Calculated properties

formula  symmetry  case  theory  longitudinal modulus, as AMSET was given it [GPa]
tetragonal Li₂CdGeTe₄  No. 121  -  strained cells' stresses (r²SCAN+rVV10)  46
tetragonal perovskite PbTiO₃  -  temperature: 300, bands: hse06, carriers: holes, doping: 19  strained cells' stresses (r²SCAN+rVV10)  160
CaHfBr6  P-31m  -  strained cells' stresses (r²SCAN+D3)  17
BeTe  P4/nmm  temperature: 300, bands: hse06, carriers: holes, doping: 19  strained cells' stresses (r²SCAN+rVV10)  46